* Th₃Pt₄Zn₄ (space group Immm, No. 71): r²SCAN+rVV10 crystal elongation from the Wulff construction 1.01, equilibrium crystal shape (ECS) flatness 1.072, area fraction of the dominant facet family in the Wulff shape 32 %, weighted surface energy of the Wulff shape 1.57 J m⁻², 5 nm particle formation energy -0.706 eV atom⁻¹, sphericity Ψ of the equilibrium particle shape 0.96
* CsCl-type RuSi: r²SCAN crystal elongation from the Wulff construction 1, equilibrium crystal shape (ECS) flatness 1, weighted surface energy of the Wulff shape 1.709 J m⁻², 5 nm particle formation energy -0.479 eV atom⁻¹, sphericity Ψ of the equilibrium particle shape 0.93
* Ta₃W₂ (space group I4/mmm, No. 139): r²SCAN crystal elongation from the Wulff construction 1, equilibrium crystal shape (ECS) flatness 1.081, weighted surface energy of the Wulff shape 3.02 J m⁻², 5 nm particle formation energy 0.322 eV atom⁻¹, sphericity Ψ of the equilibrium particle shape 0.95
* zircon-type YVO₄: r²SCAN crystal elongation from the Wulff construction 1.73, equilibrium crystal shape (ECS) flatness 1, area fraction of the dominant facet family in the Wulff shape 65 %, weighted surface energy of the Wulff shape 0.78 J m⁻², 5 nm particle formation energy -3.210 eV atom⁻¹, sphericity Ψ of the equilibrium particle shape 0.84
* Sc₁₀Ga₃Sb₃ (space group P6̄2m, No. 189): r²SCAN+rVV10 crystal elongation from the Wulff construction 1, equilibrium crystal shape (ECS) flatness 1.23, area fraction of the dominant facet family in the Wulff shape 37 %, weighted surface energy of the Wulff shape 1.43 J m⁻², 5 nm particle formation energy -0.580 eV atom⁻¹, sphericity Ψ of the equilibrium particle shape 0.97
* Zr5O2 (space group C2/c): r²SCAN crystal elongation from the Wulff construction 1.06, equilibrium crystal shape (ECS) flatness 1.029, area fraction of the dominant facet family in the Wulff shape 23 %, weighted surface energy of the Wulff shape 1.82 J m⁻², 5 nm particle formation energy -1.468 eV atom⁻¹, sphericity Ψ of the equilibrium particle shape 0.95
* SbTe2Se6 (space group C2/m): r²SCAN+rVV10 crystal elongation from the Wulff construction 1.09, equilibrium crystal shape (ECS) flatness 1.87, area fraction of the dominant facet family in the Wulff shape 44 %, weighted surface energy of the Wulff shape 0.269 J m⁻², 5 nm particle formation energy 0.012 eV atom⁻¹, sphericity Ψ of the equilibrium particle shape 0.82
* ScCuSi (space group Pnma, No. 62): r²SCAN crystal elongation from the Wulff construction 1.06, equilibrium crystal shape (ECS) flatness 1.099, area fraction of the dominant facet family in the Wulff shape 22 %, weighted surface energy of the Wulff shape 1.60 J m⁻², 5 nm particle formation energy -0.496 eV atom⁻¹, sphericity Ψ of the equilibrium particle shape 0.95
* CaIn₃ (space group P6₃/mmc, No. 194): r²SCAN+rVV10 crystal elongation from the Wulff construction 1.09, equilibrium crystal shape (ECS) flatness 1, weighted surface energy of the Wulff shape 0.732 J m⁻², 5 nm particle formation energy -0.261 eV atom⁻¹, sphericity Ψ of the equilibrium particle shape 0.96
* Mg4AgIn7 (space group C2/m): r²SCAN+rVV10 crystal elongation from the Wulff construction 1.02, equilibrium crystal shape (ECS) flatness 1.05, weighted surface energy of the Wulff shape 0.62 J m⁻², 5 nm particle formation energy 0.040 eV atom⁻¹, sphericity Ψ of the equilibrium particle shape 0.92
* Sc₃HfIr₄ (space group P4/mmm, No. 123): r²SCAN crystal elongation from the Wulff construction 1, equilibrium crystal shape (ECS) flatness 1.06, weighted surface energy of the Wulff shape 1.914 J m⁻², 5 nm particle formation energy -0.829 eV atom⁻¹, sphericity Ψ of the equilibrium particle shape 0.93
* Ti₃P (space group Cmcm, No. 63): r²SCAN crystal elongation from the Wulff construction 1.03, equilibrium crystal shape (ECS) flatness 1.06, area fraction of the dominant facet family in the Wulff shape 27.4 %, weighted surface energy of the Wulff shape 2.16 J m⁻², 5 nm particle formation energy -0.635 eV atom⁻¹, sphericity Ψ of the equilibrium particle shape 0.95
* diamond-cubic Ge: r²SCAN+rVV10 crystal elongation from the Wulff construction 1, equilibrium crystal shape (ECS) flatness 1, weighted surface energy of the Wulff shape 1.28 J m⁻², 5 nm particle formation energy 0.220 eV atom⁻¹, sphericity Ψ of the equilibrium particle shape 0.98, proportion of the equilibrium crystal habit covered by {001} faces 3.8 %; vs observed: surface energy 1.06 J/m² ({111} implied)
* NdAgGa₃ (space group I4mm, No. 107): r²SCAN+rVV10 crystal elongation from the Wulff construction 1.21, equilibrium crystal shape (ECS) flatness 1, weighted surface energy of the Wulff shape 1.18 J m⁻², 5 nm particle formation energy -0.323 eV atom⁻¹, sphericity Ψ of the equilibrium particle shape 0.93, proportion of the equilibrium crystal habit covered by {001} faces 6.7 %
* Y₃U₂O₁₀ (space group C2/m, No. 12): r²SCAN+rVV10 crystal elongation from the Wulff construction 1.11, equilibrium crystal shape (ECS) flatness 1.06, area fraction of the dominant facet family in the Wulff shape 56 %, weighted surface energy of the Wulff shape 1.077 J m⁻², 5 nm particle formation energy -3.694 eV atom⁻¹, sphericity Ψ of the equilibrium particle shape 0.85
* TmCo₂Si₂ (space group I4/mmm, No. 139): r²SCAN crystal elongation from the Wulff construction 1, equilibrium crystal shape (ECS) flatness 1.271, area fraction of the dominant facet family in the Wulff shape 33 %, weighted surface energy of the Wulff shape 2.15 J m⁻², 5 nm particle formation energy -0.542 eV atom⁻¹, sphericity Ψ of the equilibrium particle shape 0.95
* InNb₂S₄ (space group Imm2, No. 44): r²SCAN+rVV10 crystal elongation from the Wulff construction 1.09, equilibrium crystal shape (ECS) flatness 4.166, area fraction of the dominant facet family in the Wulff shape 60 %, weighted surface energy of the Wulff shape 0.44 J m⁻², 5 nm particle formation energy -1.036 eV atom⁻¹, sphericity Ψ of the equilibrium particle shape 0.67
* Cs₂HgCl₂F₂ (space group I4/mmm, No. 139): r²SCAN+rVV10 crystal elongation from the Wulff construction 1, equilibrium crystal shape (ECS) flatness 2.2, area fraction of the dominant facet family in the Wulff shape 53 %, weighted surface energy of the Wulff shape 0.22 J m⁻², 5 nm particle formation energy -2.077 eV atom⁻¹, sphericity Ψ of the equilibrium particle shape 0.81
* ZrGe₂O₆ (space group P3̄1m, No. 162): r²SCAN crystal elongation from the Wulff construction 1, equilibrium crystal shape (ECS) flatness 1.092, area fraction of the dominant facet family in the Wulff shape 68 %, weighted surface energy of the Wulff shape 1.30 J m⁻², 5 nm particle formation energy -2.330 eV atom⁻¹, sphericity Ψ of the equilibrium particle shape 0.94
* CaCuP (space group P6₃/mmc, No. 194): r²SCAN+rVV10 crystal elongation from the Wulff construction 1, equilibrium crystal shape (ECS) flatness 1.05, weighted surface energy of the Wulff shape 1.229 J m⁻², 5 nm particle formation energy -0.824 eV atom⁻¹, sphericity Ψ of the equilibrium particle shape 0.96
* La₂Zr₂O₇ (space group Fd3̄m, No. 227): r²SCAN (remark: with most of the surface rearranged) crystal elongation from the Wulff construction 1, equilibrium crystal shape (ECS) flatness 1, area fraction of the dominant facet family in the Wulff shape 100 %, weighted surface energy of the Wulff shape 1.24 J m⁻², 5 nm particle formation energy -3.657 eV atom⁻¹, sphericity Ψ of the equilibrium particle shape 0.93
* BaNiSi₂ (space group Pmmn, No. 59): r²SCAN crystal elongation from the Wulff construction 1.08, equilibrium crystal shape (ECS) flatness 1.32, area fraction of the dominant facet family in the Wulff shape 33.8 %, weighted surface energy of the Wulff shape 0.81 J m⁻², 5 nm particle formation energy -0.431 eV atom⁻¹, sphericity Ψ of the equilibrium particle shape 0.90
* Hf₅Si₃ (space group P6₃/mcm, No. 193): r²SCAN crystal elongation from the Wulff construction 1, equilibrium crystal shape (ECS) flatness 1.14, area fraction of the dominant facet family in the Wulff shape 33 %, weighted surface energy of the Wulff shape 2.12 J m⁻², 5 nm particle formation energy -0.484 eV atom⁻¹, sphericity Ψ of the equilibrium particle shape 0.96
* Sc6GeS4 (space group Cmcm): r²SCAN crystal elongation from the Wulff construction 1.19, equilibrium crystal shape (ECS) flatness 1.05, area fraction of the dominant facet family in the Wulff shape 54 %, weighted surface energy of the Wulff shape 0.932 J m⁻², 5 nm particle formation energy -1.604 eV atom⁻¹, sphericity Ψ of the equilibrium particle shape 0.88